DFT results

r2SCAN+rVV10 with HSE06 band edges run on CuGaSe2(110) deposited on AlP(110) (remark: this method missed its lab check) finished: conduction band offset of the film with respect to the substrate = -0.24 eV